First-principles data

| formula | symmetry | case | theory | result |
|---|---|---|---|---|
| ZrCoSi | Pnma, orthorhombic | (201)-oriented surface | r²SCAN | surface energy 2.21 J/m2 |
| Janus SnSeS | P3m1, trigonal | - | AFQMC on cohesion (with the RPA's size correction) | cohesive energy by AFQMC 3.466 eV per atom; share of the cohesive energy that comes from correlation 55 % |
| Fe9Ga | R-3m | double counting: fixed, bands: pbesol, kelvin: 600 | PBEsol+DMFT at 600 K with a fixed double counting | magnetic ions' share of the states at the poorer edge of the gap by DMFT, taken as 0 if there is no gap or a wide band sets it 0.00 %; mean lasting moment of the Fe atoms by DMFT 1.79 μB |
| HfZn3 | Pm-3m, cubic | non-spin-polarized | r²SCAN | density 9.74 g/cm³; cohesive energy 2.91 eV/atom; states at Fermi level 0.57 per eV per atom |